DFT results

LAK on r²SCAN geometries gives an O atom (neighbours Zn at 1.97 Å (which has 4 O), In at 2.04 Å (5 O), In at 2.05 Å (3 O); 5.2 Å from the defect) at an O vacancy holding one H (charge 0; as H on metal; the missing O was bonded to 2 Ga and 2 Zn; nearest metals Ga at 1.7 Å, Zn at 2.5 Å, Ga at 2.9 Å, In at 3.3 Å and Zn at 3.5 Å) in InGaZnO<sub>4</sub> in a low-density amorphous state at 5.24 g/cm³ (remark: a learned potential made the glass; this form is never the stable one in HSE06) an atomic s spin population ρ<sub>s</sub> in the PAW sphere of 0.008 electrons and a p contribution to the atom's net spin in its projector augmented-wave (PAW) sphere of 0.071 electrons.